Simulation summary

PBEsol gives a neutral vacancy on the Mg sublattice (site 3 of 3) in SrMg6In6 (C2/m) (26-atom cell, from the pure elements) (remark: doubtful) an energy of formation of 0.67 eV.
PBEsol predicts that a neutral vacancy on the Na sublattice (site 2 of 2) in Na2ScCrSe4 (P2/m) (32-atom cell, from the pure elements) has an energy of formation of 2.32 eV.
HSE06 gives a neutral Te interstitial in Zn4SeTe3 (P-43m) (32-atom cell, from the pure elements) (remark: doubtful: it includes the strain energy of another functional's geometry) an energy of formation of 2.48 eV.
SevenNet-l3i5 (machine-learned potential) predicts that a neutral vacancy on the Ga sublattice (site 2 of 6) in Ga6Al2NP7 (Pm) (32-atom cell, from the pure elements) has an energy of formation of 3.06 eV.
r2SCAN+rVV10 gives a neutral vacancy on the Mn sublattice in MnF2 (Pbcn) (24-atom cell, F-rich) (remark: doubtful: it includes the strain energy of another functional's geometry) an energy of formation of -4.58 eV.
SOGGA11 gives a neutral Si vacancy (site 1 of 3) in SnSi5Ge6 (P2) (24-atom cell, from the pure elements) an energy of formation of 1.41 eV.
PET-OMat-S (machine-learned potential) gives a neutral Al interstitial in Sr2Pt2GaAl (C2/c) (24-atom cell, from the pure elements) an energy of formation of 1.58 eV.
PBEsol gives a neutral Fe vacancy in TiVFeCo (F-43m) (32-atom cell, from the pure elements) an energy of formation of 1.30 eV.
MACE-MPA-0 (machine-learned potential) predicts that a neutral vacancy on the Ga sublattice (next to 4 P) in ordered In0.5Ga0.5P0.75As0.25 (Amm2) (32-atom cell, from the pure elements) has an energy of formation of 2.80 eV.
LDA gives neutral H at an interstitial site in LiRuF6 (P312) (24-atom cell, from the pure elements) an energy of formation of -1.35 eV.
PET-OMAD-S (machine-learned potential) gives a neutral Sn interstitial in PdAg5Sn2 (P3m1) (32-atom cell, from the pure elements) (remark: doubtful: the cell, or its vacuum, may be too small for this result) an energy of formation of 1.55 eV.
r2SCAN+D3(BJ)-ATM predicts that the neutral Pd self-interstitial in Pd5Bi2 (P-1) (28-atom cell, Bi-rich) (remark: doubtful: it includes the strain energy of another functional's geometry) has an energy of formation of 1.02 eV.